* In4GaSb5 (space group Imm2), uniaxially strained by -2.4% along [001]: r2SCAN meta-GGA atomic volume 33.6 Å3/atom